Formula & Space group & Functional & Average volume per atom [A^3/atom] \\
\hline
TiNbC (titanium niobium carbide) & No. 166 & DFT-r2SCAN & 14 \\